First-principles data

Crystal  Space group  System  Theory  Remark  Result  lab value
B1 ZnO  -  -  DFT (LDA)  -  calculated widest gap near the Fermi level 1.054 eV; calculated gap between filled and empty levels 1.054 eV  ZnO (wurtzite, P63mc): band gap = 3.2 eV
Sn3Ge3Si4  #8  -  B3PW91  -  calculated widest gap near the Fermi level 0.970 eV; calculated gap between filled and empty levels 0.970 eV  -
PbO  #87  Li atom occupying a Pb lattice site, 1 of 12 replaced  hybrid DFT (HSE06)  -  calculated widest gap near the Fermi level 1.837 eV; calculated gap between filled and empty levels 0.000 eV  undoped PbO (litharge (α, tetragonal), P4/nmm): band gap = 1.9 eV
Sc2In3AlN6  #10  -  RS-DDH  -  calculated widest gap near the Fermi level 1.750 eV; calculated gap between filled and empty levels 1.750 eV  -
Cd2HgTe3  #115  -  v2-sregTM  -  calculated widest gap near the Fermi level 0.467 eV; calculated gap between filled and empty levels 0.467 eV  -
ScAl3N4  #38  P atom occupying a N lattice site (next to 4 Al), 1 of 32 replaced  hybrid DFT (HSE06)  -  calculated widest gap near the Fermi level 3.341 eV; calculated gap between filled and empty levels 3.341 eV  -
Sr2ZnO3  Pnma  S substituting for O (site 1 of 3), 1 in 24  HISS  -  calculated widest gap near the Fermi level 5.022 eV; calculated gap between filled and empty levels 5.022 eV  -
YCuS2  Pnma  -  DFT (r2SCAN)  -  calculated widest gap near the Fermi level 1.921 eV; calculated gap between filled and empty levels 1.921 eV  -
HfGeSi2O8  #71  -  hybrid DFT (HSE06)  -  calculated widest gap near the Fermi level 4.550 eV; calculated gap between filled and empty levels 4.550 eV  -
In3Al5PAs7  #160  neutral Al-on-In antisite (site 1 of 3), 48-atom supercell  hybrid DFT (HSE06)  -  calculated widest gap near the Fermi level 1.554 eV; calculated gap between filled and empty levels 1.554 eV  -
Pb4Cd2S3Se3  C2/m  neutral H interstitial, 36-atom cell  hybrid DFT (HSE06)  -  calculated widest gap near the Fermi level 0.452 eV; calculated gap between filled and empty levels 0.000 eV  -
Ti2Pt2GaSb  #122  -  DFT (LDA)  -  calculated widest gap near the Fermi level 0.699 eV; calculated gap between filled and empty levels 0.699 eV  -
anatase TiO2  I41/amd  Ge substituting for O, 1 in 20  GFN1-xTB (tight binding)  -  calculated widest gap near the Fermi level 0.965 eV; calculated gap between filled and empty levels 0.556 eV  undoped TiO2 (anatase, I41/amd): band gap = 3.2 eV (bulk value)
Tl4SiS4  #9  Hg atom occupying a Tl lattice site (site 1 of 4), 1 of 16 replaced  DD-r2SCANH  -  calculated widest gap near the Fermi level 1.114 eV; calculated gap between filled and empty levels 1.054 eV; net spin moment of the cell 1 μB; largest spin moment on one atom 0.217 μB  undoped Tl4SiS4 (phase not stated): band gap = 2.2 eV
delafossite CuAlO2  #166  Ru atom occupying an Al lattice site, 1 of 7 replaced  DFT (r2SCAN)  doubtful  calculated widest gap near the Fermi level 1.057 eV  -
CdZn4S2Te3  #8  neutral vacant Zn site (site 1 of 4), 30-atom supercell  hybrid DFT (HSE06)  doubtful: the run may have ended in a false, metastable or unconverged electronic or spin state  calculated widest gap near the Fermi level 1.707 eV; calculated gap between filled and empty levels 0.000 eV  -